crystal & symmetry & theory & volume-specific absorption cross-section σ$_{abs}$/V of a small sphere in H₂O (400–700 nm) [μm²/μm³] & volume-specific absorption cross-section σ$_{abs}$/V of a small sphere in H₂O (700–1350 nm) [μm²/μm³] \\
\hline
Sr2InSbP & P21/m & r2SCAN+rVV10 & 10 & 3.9 \\